We ran HSE06 ΔSCF on r2SCAN+rVV10 geometries on a Cl atom (in Cl3Ti; bonded to Ti) of the adsorbed product of the step O-H* + TiCl4 → O-TiCl3* + HCl on hydroxylated (111)-oriented slab of bixbyite Y2O3 with 3.1 bridged OH groups per nm² (adsorbed at an areal density of 0.52/nm²) (remark: its lab check passed, but had no case like this; the product may have lower forms) and found that its binding energy Eb of the chlorine 2p3/2 level with respect to the vacuum level of the surface without adsorbates (calibrated to one measured line) is 201.97 eV. When a Cl atom (bonded to Si, and to Ti of the surface; one of 2 alike) of intact adsorbed SiCl2 on TiSi2(001) (Strukturbericht C54, clean surface) (adsorbed at an areal density of 0.64/nm²) is calculated with RPBE ΔSCF on r2SCAN+rVV10 geometries (remark: its lab check passed, but had no case like this; the thin slab distorts; the surface is metastable, as it has a lower form; at best metastable, as a reacted form is lower), the Cl 2p3/2 core-level binding energy relative to EF (calibrated against one experimental peak) is 199.50 eV. When a Cl atom (in Cl3Si; bonded to Si; one of 2 alike) of reacted SiCl4 (split into Cl3Si (on S and Zn) and Cl (on Zn)) on bare zinc-blende ZnS(110) (adsorbed at an areal density of 0.82/nm²) is calculated with r2SCAN ΔSCF on r2SCAN+rVV10 geometries (remark: its lab check passed, but had no case like this; other products may be lower), the binding energy Eb of the chlorine 2p3/2 level with respect to the vacuum level of the surface without adsorbates (calibrated to one measured line) is 205.09 eV. We ran HSE06 ΔSCF on r2SCAN+rVV10 geometries on a Cl atom (in Cl3Mo; bonded to Mo; accepting an H bond from O; one of 3 alike) of the adsorbed product of the step O-H* + O-MoCl4* → (O)2MoCl3* + HCl (earlier: MoCl5 binds at O-H and loses Cl as HCl) on amorphous SiO2 surface at a coverage of 4.1 OH per nm² (adsorbed at an areal density of 0.69/nm²) (remark: its lab check passed, but had no case like this; one small patch, and a learned potential made the glass; the surface is metastable, as it has a lower form; the product may have lower forms) and found that its binding energy Eb of the chlorine 2p3/2 level with respect to the vacuum level of the surface without adsorbates (calibrated to one measured line) is 204.96 eV. When a Cl atom (bonded to Si of the surface) of reacted ClF3 (split into Cl (on Si) and 3 × F (on Si)) on F-terminated Si(100)-(2×1) (one F per dimer atom) (adsorbed at an areal density of 0.85/nm²) is calculated with PBEsol ΔSCF on r2SCAN+rVV10 geometries (remark: other products may be lower), the binding energy Eb of the chlorine 2p3/2 level with respect to the vacuum level of the surface without adsorbates (calibrated to one measured line) is 205.67 eV. When a Cl atom (in ClH2Si; bonded to Si; accepting 2 H bonds from N) of the adsorbed product of the step N-H* + SiH2Cl2 → N-SiH2Cl* + HCl on (111)-oriented TiN with one NH on every N site of the next growth layer (adsorbed at an areal density of 1.08/nm²) is calculated with r2SCAN ΔSCF on r2SCAN+rVV10 geometries (remark: its lab check passed, but had no case like this; an idealized termination; the product may have lower forms; the hole is probably overscreened in this small cell), the Cl 2p3/2 core-level binding energy relative to EF (calibrated against one experimental peak) is 200.40 eV. We ran r2SCAN ΔSCF on r2SCAN+rVV10 geometries on a Cl atom (in Cl3In; bonded to In; one of 2 alike) of reacted InCl3 (inserted into a surface Ge-Si bond) on hydrogen-passivated Si0.5Ge0.5(100)-2×1 surface (one H on each dimer atom) (adsorbed at an areal density of 0.82/nm²) (remark: its lab check passed, but had no case like this; one random arrangement of the alloy; other products may be lower) and found that its binding energy Eb of the chlorine 2p3/2 level with respect to the vacuum level of the surface without adsorbates (calibrated to one measured line) is 202.71 eV. When a Cl atom (bonded to Ta; Cl-Ta 2.31 Å) of intact adsorbed TaCl5 on bare monoclinic HfO2(001) (coverage 0.95 per nm²) is calculated with PBEsol ΔSCF on r2SCAN+rVV10 geometries (remark: its lab check passed, but had no case like this; the surface is metastable, as it has a lower form; at best metastable, as a reacted form is lower), the binding energy Eb of the chlorine 2p3/2 level with respect to the vacuum level of the surface without adsorbates (calibrated to one measured line) is 204.49 eV. We ran PBEsol ΔSCF on r2SCAN+rVV10 geometries on a Cl atom (in Cl3Si; bonded to Si, and to Pd of the surface) of reacted SiCl4 (split into Cl3Si (on Pd) and Cl (on Pd)) on adsorbate-free Pd (111) facet (adsorbed at an areal density of 0.95/nm²) (remark: its lab check passed, but had no case like this; other products may be lower) and found that its Cl 2p3/2 core-level binding energy relative to EF (calibrated against one experimental peak) is 198.25 eV. When a Cl atom (in Cl3Ti; bonded to Ti; accepting an H bond from O; one of 3 alike) of the adsorbed product of the step O-H* + TiCl4 → O-TiCl3* + HCl on OH/H-terminated GaAs(110) (one OH on each top-layer Ga, one H on each top-layer As) (adsorbed at an areal density of 0.74/nm²) is calculated with HSE06 ΔSCF on r2SCAN+rVV10 geometries (remark: its lab check passed, but had no case like this; the surface is metastable, as it has a lower form; the product may have lower forms), the binding energy Eb of the chlorine 2p3/2 level with respect to the vacuum level of the surface without adsorbates (calibrated to one measured line) is 204.30 eV. When a Cl atom (in ClH2Si; bonded to Si) of reacted SiH2Cl2 (split into ClH2Si (on O) and Cl (on Al)) on bare amorphous Al2O3 (coverage 0.90 per nm²) is calculated with r2SCAN ΔSCF on r2SCAN+rVV10 geometries (remark: its lab check passed, but had no case like this; one small patch, and a learned potential made the glass; other products may be lower), the binding energy Eb of the chlorine 2p3/2 level with respect to the vacuum level of the surface without adsorbates (calibrated to one measured line) is 205.97 eV. We ran HSE06 ΔSCF on r2SCAN+rVV10 geometries on a Cl atom (in Cl2HSi; bonded to Si) of reacted SiHCl3 (split into Cl2HSi (on N and Si) and Cl (on Si)) on bare β-Si3N4(0001) (coverage 0.67 per nm²) (remark: its lab check passed, but had no case like this; the surface is metastable, as it has a lower form; other products may be lower) and found that its binding energy Eb of the chlorine 2p3/2 level with respect to the vacuum level of the surface without adsorbates (calibrated to one measured line) is 206.04 eV.